DFT results

formula & system & functional & remark & result \\
\hline
Si(111) with a monolayer of H (one on each outermost Si atom) & etch step (*Si)GeH2(OH) + HCl(g) → *SiH + GeH2Cl(OH)(g) (HCl breaking the last Ge-Si back bond), 1.15 nm² supercell & r2SCAN+rVV10 & its k-points omit Γ, so the gap may be too wide & vacuum-aligned lowest unoccupied level of the product slab, free of gaseous products -3.62 eV \\
H/Si$_{0.5}$Ge$_{0.5}$(100)-(2×1) at a coverage of one H on each dimer atom & etch step (*Ge)(*GeH)(*Si)Si(OH) + H2O(g) + H2O(g) → (*GeH)(*Si)Si(OH)2 + *GeH + H2O(g) (H2O breaking the Si-Ge back bond, with a second H2O as the proton's relay), attack on the 2.40 Å bond of Si, initial distances to O, Si, Ge and Ge of 1.66, 2.36, 2.40 and 2.47 Å respectively, 1.22 nm² slab cell & HSE06-D3(BJ)//r2SCAN+rVV10 & its k-points omit Γ, so the gap may be too wide; one random arrangement of the alloy & vacuum-aligned lowest unoccupied level of the product slab, free of gaseous products -3.05 eV \\
α-cristobalite SiO$_2$(101) surface with 4.9 single silanol groups/nm² & reaction O-H* + InCl3 → O-InCl2* + HCl (first ligand exchange), 1.63 nm² surface cell & HSE06-D3(BJ)//r2SCAN+rVV10 & - & lowest unoccupied energy level of the product slab with respect to vacuum, without any gaseous by-product -2.71 eV \\
hydrogen-covered (000-1) surface of 4H-SiC & reaction SiH3(g) + H* → SiH4(g) (abstraction by a radical) at a surface C atom, 0.98 nm² surface cell & HSE06-D3(BJ)//r2SCAN+rVV10 & its k-points omit Γ, so the gap may be too wide & lowest unoccupied energy level of the product slab with respect to vacuum, without any gaseous by-product -2.70 eV \\
Ge(111), with one Cl on each top Ge atom & etch step (*Ge)3GeCl + MeOH(g) → (*Ge)3Ge(OCH3) + HCl(g) (MeOH replacing Cl), 1.25 nm² cell & HSE06-D3(BJ)//r2SCAN+rVV10 & its k-points omit Γ, so the gap may be too wide & vacuum-aligned lowest unoccupied level of the product slab, free of gaseous products -4.58 eV \\
AlN(10-10) surface with one NH$_2$ bonded to each topmost Al atom and one H to each topmost N atom & reaction N-AlMe(OiPr)* + NH2 → N-Al(OiPr)(CH2)* + NH3 (hydrogen abstraction by a radical; following N-H* + AlMe2(OiPr) → N-AlMe(OiPr)* + CH4; the grafted Al is bonded to one N and one NH2 of the surface), 0.93 nm² surface cell & HSE06-D3(BJ)//r2SCAN+rVV10 & - & lowest unoccupied energy level of the product slab with respect to vacuum, without any gaseous by-product -2.19 eV \\
β-Si$_3$N$_4$(0001) terminated with 6.0 NH$_2$ and 6.0 NH groups per nm² & reaction N-SiH3* + N → N-SiH2* + NH (hydrogen abstraction by a radical; following N-H* + SiH3(NiPr2) → N-SiH3* + HNiPr2; the grafted Si is bonded to one NH of the surface), 1.50 nm² surface cell & HSE06-D3(BJ)//r2SCAN+rVV10 & - & lowest unoccupied energy level of the product slab with respect to vacuum, without any gaseous by-product -2.01 eV \\